Computed values

r2SCAN predicts that a Ge substitutional on As (next to 4 In) in ordered In<sub>0.75</sub>Ga<sub>0.25</sub>P<sub>0.25</sub>As<sub>0.75</sub> (P1, no. 1) (site fraction 1/12) has a substitutional energy of 1.6 eV.

HSE06 predicts that a Bi substitutional on Sb (5-fold site) in La<sub>2</sub>Pd<sub>4</sub>AgSb<sub>3</sub> (C222, no. 21) (site fraction 1/9) has a substitutional energy of 0.7 eV.

BEEF-vdW predicts that a W substitutional on Sc in YSc<sub>2</sub>Pt<sub>9</sub> (P4/mmm, no. 123) (site fraction 1/4) (remark: doubtful: it includes the strain energy of another functional's geometry) has a substitutional energy of 2.9 eV.

SevenNet-0 (machine-learned potential) predicts that Fe substituting for Al (5-fold site) in La2Pd4InAl3 (C222) (1 in 9) (remark: doubtful) has a substitutional energy of 2.5 eV.